isolated Cu adatom on a monolayer of Pd grown pseudomorphically on Cu(100)
functional: transition-state theory on r2SCAN+rVV10
remark: not checked against measurements; a lower route may have been missed; the adatom is partly embedded, or the surface buckles under it; probably depends on the cell's size; the added element's arrangement is assumed; the prefactor is assumed, and may be tenfold off
site-exchange rate per path with a top-layer atom, 25 °C: 6e-06 s⁻¹
site-exchange rate per path with a top-layer atom, 100 °C: 0.023 s⁻¹
site-exchange rate per path with a top-layer atom, 250 °C: 270 s⁻¹
site-exchange rate per path with a top-layer atom, 400 °C: 49000 s⁻¹

amorphous Si3N4 with 4.3×10¹⁴ cm⁻² NH2 and 4.3×10¹⁴ cm⁻² NH, full inhibitor layer of acetic acid (bound by AcOH + NH2* → C2H3O2* + NH3), 1.16 nm² cell, 4.3 molecules per nm²
functional: rev-vdW-DF2//r2SCAN+rVV10
remark: r2SCAN+rVV10 missed its lab check on layers' densities and losses; one patch of a glass that a learned potential made; the slab has a lower form
average reaction energy per molecule: -0.49 eV
reaction energy of putting back the most weakly held molecule: -0.37 eV

process MoO2(g) + e⁻ → MoO(g) + O⁺(g) + 2e⁻
functional: B2GP-PLYP-D3(BJ)//ωB97X-D3(BJ)
remark: not checked against measurements
thermochemical threshold at 0 K: 20.30 eV

an isolated pair of neutral O and Zr atoms, lowest electronic state found, spin-unrestricted
functional: scalar-relativistic r2SCAN
⟨S**2⟩ at r = 0.45 Å: 2.00
⟨S**2⟩ at r = 0.5 Å: 2.00
⟨S**2⟩ at r = 0.6 Å: 2.06
⟨S**2⟩ at r = 0.7 Å: 1.01
⟨S**2⟩ at r = 0.8 Å: 1.01
⟨S**2⟩ at r = 0.9 Å: 2.00

TiN(001)/a-HfO2/TiN(001) (+5.2 O/nm²), O atom (bonded to 1 Ti at 1.90 Å and 2 Hf at 1.98 to 2.38 Å; 3.0 Å from the defect's centre; 2.3 Å into the amorphous HfO2 from the electrode's outer plane) at interstitial Cl (2.3 Å into the amorphous HfO2 from the electrode's outer plane) in a stack
functional: r2SCAN ΔSCF
remark: atoms' shifts narrowly missed their lab check; one small model of the interface; the stack has a lower, rebuilt form; includes a wider rearrangement of the stack
change in the same atom's O 1s binding energy on introducing the defect: -0.50 eV

Mo(CO)6 on a suspended single layer of WSe2, coverage 0.66 per nm², intact
functional: r2SCAN+rVV10
smallest interatomic distance between non-bonded adsorbate O and surface Se atoms: 3.47 angstrom

clean (110) surface of tungsten, Cl atom (bonded to 3 W of the surface; one of 2 alike) of reacted MoOCl4 (split into Cl2Mo (on W), O (on W) and 2 × Cl (on W)), coverage 0.88 per nm²
functional: RPBE ΔSCF on r2SCAN+rVV10 geometries
remark: its lab check passed, but had no case like this; other products may be lower
chlorine 2p3/2 electron binding energy below the Fermi level after calibration against a single experimental peak: 199.50 eV

dissociative electron capture by gaseous InF2(OH) to give InF(OH) + F⁻
functional: ωB97M-V//ωB97X-D3(BJ)
remark: not checked against measurements
thermochemical threshold at 0 K: 1.13 eV

SrTiO3 (perovskite, 4 f.u. cell, 1 Zr in place of Ti), (111) film clamped to the lattice of SrRuO3, space group P1, pseudocubic axes a ≤ b ≤ c, single domain at 0 K and fixed strain
functional: r2SCAN+rVV10 with PBEsol's Born charges and ε∞
remark: this method missed its lab check; a very soft mode makes the permittivity uncertain normal to the film; functionals disagree over twofold along one direction; for one orientation of the dopants; the cell is polar, so this may be a frozen ferroelectric's response; omits the quantum motion that keeps real SrTiO3 non-polar
smallest eigenvalue of the static dielectric tensor: 50.9
middle eigenvalue of the static dielectric tensor: 262
largest principal component of the total (electronic + ionic) static dielectric tensor: 481

amorphous Al2O3, reaction Al-O + HBr → Al-Br + H-O of one molecule with one Al-O bond, at one 1.77 Å bond picked for a low transition state, with the attacked Al bonded to 4 O, and the leaving O to 3 Al at angles of 91° and 138° to the bond
functional: r2SCAN+rVV10
remark: this method missed its lab check on reaction energies; a learned potential made the glass; other bonds change too; the search is unsure in glasses with a metal; the molecule falls apart with no barrier; the attacked bond doesn't fully break
ΔG_rxn (25 °C, each gas at 1 bar): 0.80 eV
ΔG_rxn (400 °C, each gas at 1 bar): 1.41 eV
ΔG_rxn (900 °C, each gas at 1 bar): 2.19 eV

amorphous InGaZnO4 of low density (5.24 g/cm³), In atom (neighbours O at 2.10, 2.11, 2.16 and 2.17 Å; nearest metal In at 3.15 Å; 1.96 Å from the defect) with the most spin in its sphere at an O vacancy (charge +1; the missing O was bonded to 2 In and 1 Ga; nearest metals In at 1.9 Å, In at 2.0 Å, Ga at 2.1 Å, Ga at 2.9 Å and In at 3.5 Å)
functional: LAK on r2SCAN geometries
remark: not checked against measurements; a learned potential made the glass; the isotropic part lacks core polarization; this form is never the stable one in HSE06
a_iso(¹¹⁵In): 2431 MHz
principal ¹¹⁵In hyperfine coupling constant of least magnitude: 2369 MHz
principal ¹¹⁵In hyperfine coupling constant of intermediate magnitude: 2372 MHz
principal hyperfine parameter A_ii of ¹¹⁵In (largest in magnitude): 2553 MHz

c-CH2CH2CH2CHCHCH/Ru(10-11)
functional: rev-vdW-DF2
remark: this method missed its lab check
formation energy ΔE_f with respect to gaseous CH4 and H2: 3.65 eV

Cl2 adsorbed on the clean RuAl(110) surface, coverage 1.00 per nm², reacted: split into 2 × Cl (on Al and Ru), 1 Cl-Cl bond opened
functional: RPBE
remark: the same calculation in r2SCAN+rVV10 missed its lab check
reactive adsorption energy from the gas (negative if exothermic): -3.82 eV

atomic Cl adsorbed on Al-terminated θ-CuAl2(001) precovered with 15.7 Al per nm², 1.46 nm² cell
functional: rev-vdW-DF2
remark: the surface itself rearranges
minimum adsorbate–surface Cl–Al distance: 2.14 angstrom

clean (110) surface of molybdenum, surface Mo atom (bonded to 10 Mo, and to O of the adsorbate; 0.1 Å above the adsorbate-free surface's top heavy atom; one of 4 alike) beside reacted Si(nPr)(OMe)3 (split into C5H13O2Si (on Mo) and CH3O (on Mo)), coverage 0.65 per nm²
functional: PBEsol ΔSCF on r2SCAN+rVV10 geometries
remark: its lab check passed, but had no case like this; other products may be lower
molybdenum 3d5/2 electron binding energy below the Fermi level after calibration against a single experimental peak: 227.79 eV
Mo 3d5/2 binding energy shift relative to the substrate peak: -0.11 eV

Co(CH3CH(CH3)NCHCNCH(CH3)CH3) adsorbed on Co/Si-terminated CoSi(100) precovered with 12.8 Si per nm², 1.56 nm² cell
functional: r2SCAN+rVV10//rev-vdW-DF2
remark: the same calculation in rev-vdW-DF2 missed its lab check on clean surfaces; the energy of spin polarization is rev-vdW-DF2's; the slab's lower magnetic state isn't used
E_ads − E_ads(clean surface), positive if weaker: 0.15 eV